According to ωB97M-V/SMD//B3LYP-D4 with no outer waters, the aqueous [Ge(C₆H₄O₂)₂(H₂O)₂] complex (octahedral, singlet, ligand bound by 4 phenolic O; ligand, in any protonation state: catecholate) has a lowest Wiberg bond order from Ge to the ligand's phenolic O of 0.59, a highest Wiberg bond order from Ge to the ligand's phenolic O of 0.62 and a Wiberg bond order from Ge to water of 0.34.